Calculated properties

Q: What does r2SCAN+D4 give for thulium telluride (Tm2Te5) in Cmcm (remark: 4f moments left out)?
A: The net magnetic moment is 0.00 μB per atom.

Task: estimate the r²SCAN result for intermetallic Sm3Cu6Sn5 in Immm (remark: 4f moments left out).
Answer: net magnetic moment 0.00 μB per atom